Computed values

wurtzite AlN in P63mc, Mn on Al's site, net spin 3 μB at charge +1 and 4 μB at charge 0; DFT-r2SCAN (remark: such barriers missed their lab check, and real ones can be far lower); nonradiative hole capture barrier in the Marcus approximation, charge state 0 before capture 0.08 eV
In-Ga-Zn oxide (amorphous, 3:2:1 metal atomic ratio), O atom (bonded to 2 In and 1 Ga; 3.09 Å from the defect) at an O vacancy holding one H (charge +1; as H on metal; the missing O was bonded to 1 In, 1 Ga and 2 Zn; nearest metals In at 2.0 Å, Zn at 2.1 Å, Zn at 2.3 Å, Ga at 2.5 Å and In at 3.6 Å); DFT-r2SCAN (remark: not checked against measurements; a learned potential made the glass; includes a lasting rearrangement of the glass; without the cell's charged background, about 0.2 eV higher per unit of positive charge; with the core hole its sign may differ); initial-state ΔBE(O 1s) vs. the O mean in the defect-free film 0.26 eV; O 1s binding energy shift without final-state effects, relative to the same atom in the absence of the defect -0.08 eV
a-Ga-Zn-O (cation ratio Ga:Zn = 1:5), Zn atom (bonded to 3 O; to 4 O without the defect; 2.71 Å from the defect) at interstitial H (charge +1; as a hydroxyl; nearest metals Zn at 2.5 Å, Zn at 2.6 Å, Zn at 2.6 Å, Zn at 2.7 Å and Zn at 2.7 Å); DFT-r2SCAN (remark: such values missed their lab check; a learned potential made the glass; includes a lasting rearrangement of the glass); ⁶⁷Zn C_Q 49.3 MHz; quadrupole asymmetry parameter η 0.43
gaseous Pd(C11H5F6N2)(hfac) (C11H5F6N2 has SMILES FC(F)(F)c1cc(C(F)(F)F)c(-c2ccccn2)[n-]1), from the solid, SG P-1, 8 formula units in the primitive cell; r²SCAN on an unrelaxed geometry taken from a crystal; energy of the S = 1 state relative to the S = 0 state 252 kJ mol⁻¹